DFT results

- Ba₃I₈Sr [Pm, monoclinic]: r2SCAN net magnetic moment 0.00 μB/atom
- half-Heusler MnNiSb [F-43m]: r2SCAN+DMFT at 600 K with a fixed double counting, paramagnetic paramagnet's gap by DMFT 0.0 eV, largest instantaneous local moment along one axis by DMFT 3.85 μB, lasting local moment by DMFT 3.72 μB; vs lab value: band gap 0 eV (C1_b half-Heusler, metallic, no gap)
- Ca2ScRuO6 [P21/c]: r2SCAN bulk modulus 169 GPa
- WMn2B4 [Immm]: r2SCAN+DMFT at 600 K with a fixed double counting, paramagnetic paramagnet's gap by DMFT 0.0 eV, largest instantaneous local moment along one axis by DMFT 2.23 μB, paramagnet's largest lasting local moment along one axis by DMFT 1.28 μB
- Mg₄SSe₃ [R3m, rhombohedral]: r2SCAN net magnetic moment 0.00 μB/atom
- Rh₇Si₄Tb₃ [C2/m, monoclinic]: r2SCAN (remark: 4f levels left out) calculated band gap 0.00 eV
- AgFSrTe [P4/nmm, tetragonal]: r2SCAN+rVV10 net magnetic moment 0.00 μB/atom
- CsLiSO₃·2H₂O [Cm, monoclinic]: r2SCAN+rVV10 density 2.87 g/cm³, energy above competing phases 45 meV/atom, cohesive energy 3.93 eV/atom